{"compound": "Ga2AlN3", "space_group": "Cm", "system": "neutral Cu interstitial, 36-atom cell, from the pure elements", "method": "DFT-PBE", "formation energy [eV]": 5.96}
{"compound": "GaAl3O6", "space_group": "R3", "system": "neutral Ga-on-Al antisite (site 2 of 3), 40-atom cell, from the pure elements", "method": "WC", "remark": "doubtful: it includes the strain energy of another functional's geometry", "formation energy [eV]": 3.12}
{"compound": "monoclinic TaTi2SnSe8 (tantalum titanium tin selenide)", "space_group": "P2/m, #10", "system": "neutral Se vacancy (site 3 of 4), 24-atom host supercell, chemical potentials taken from the elemental phases", "method": "PBE+D3(BJ)", "formation energy [eV]": 2.77}
{"compound": "orthorhombic HfZrTiN3 (hafnium zirconium titanium nitride)", "space_group": "Imm2, #44", "system": "neutral antisite Zr on the Hf sublattice, 30-atom host supercell, chemical potentials taken from the elemental phases", "method": "r2SCAN+SOC", "remark": "doubtful: it includes the strain energy of another functional's geometry", "formation energy [eV]": 0.01}